DFT results

| crystal | symmetry | system | theory | remark | result |
|---|---|---|---|---|---|
| gaseous TaEtCl3 | - | name: trichloro(ethyl)tantalum | PBE0-D3(BJ)//ωB97X-D3(BJ) | not checked against measurements; a ground state's spin is unsure | adiabatic electron affinity 1.34 eV; vertical detachment energy of the anion 1.78 eV |
| gas-phase dissociative electron attachment e⁻ + PtMe(cod) → PtMe⁻ + cod | - | cod: 1,5-cyclooctadiene | B2GP-PLYP-D3(BJ)//ωB97X-D3(BJ) | not checked against measurements | reaction threshold energy from thermochemistry at 0 K 0.80 eV |
| Pt | No. 225 | H adatom on the (111) surface, H in a mid-terrace hcp site on unreconstructed vicinal (332), coordinated to 3 terrace Pt, close-packed B-type steps (triangular microfacet), terrace width 12.8 Å, one H per 8.3 Å of step | RPBE on rescaled PBEsol geometries | not checked against measurements; a single point with large forces left, so relaxing it would change the energy | energy relative to the most stable terrace site 0.11 eV |
| dissociation step [AlF2(H2O)4]⁺ = [AlF2(OH)(H2O)3] + H⁺ (aqueous) | - | - | LC-ωPBE-D3(BJ)/SMD//B3LYP-D4 with no outer waters and a literature proton hydration energy | the same calculation in ωB97M-V/SMD missed its lab check; the method's mean absolute error on like measurements is 4.1 log units | −log Ka at 25 °C 6.6 |
| amorphous In-Zn oxide (In:Zn = 1:3) | - | O atom (bonded to 1 In and 2 Zn; to 2 In and 2 Zn without the defect; 2.72 Å from the defect) at interstitial H (charge -1; as a hydroxyl; nearest metals Zn at 2.4 Å, Zn at 2.4 Å, In at 2.5 Å, In at 2.6 Å and Zn at 3.4 Å) | r2SCAN | not checked against measurements; a learned potential made the glass; it may ionize in a larger cell; metals trap two of the electrons, and in HSE06 such forms are almost never as stable as charge +1; without the cell's charged background, about 0.2 eV higher per unit of positive charge; with the core hole its sign may differ | initial-state ΔBE(O 1s) vs. the O mean in the defect-free film -0.28 eV; initial-state contribution to the O 1s binding energy shift, referenced to the same atom with no defect present -0.27 eV |
| NH2 adsorbed on Ru(10-15) precovered with 8.9 O per nm² | - | 1.35 nm² cell | rev-vdW-DF2 | the layer rearranges into a higher form than its reference, and a lower one may exist; the search may have missed a lower arrangement of the layer | sum of net atomic Bader charges over the adsorbate -0.22 e; adsorption-induced work function change -0.15 eV; ω_max of the adsorbate (harmonic) 3432 cm^-1 |
| antipolar orthorhombic (Pbca) HfO2 doped with 25 cat.% Ge | - | fully relaxed Hf24Ge8O64 supercell, one special quasi-random structure | r2SCAN | not checked against measurements | min(apc, bpc, cpc) 5.005 angstrom; intermediate edge length of the pseudocubic cell 5.046 angstrom; longest cell edge in the pseudocubic setting 5.123 angstrom |
| gaseous F2 | - | name: fluorine | ωB97M-V//ωB97X-D3(BJ) | - | multiplicity of the electronic ground state 1 |